Crystal  Space group  Case  Functional  Surface energy per unit area [J/m2]
hafnium ruthenium silicide (Hf$_2$RuSi$_2$)  C2/m, monoclinic  (010) face, 6.0 Å thick film  GGA-PBEsol  2.7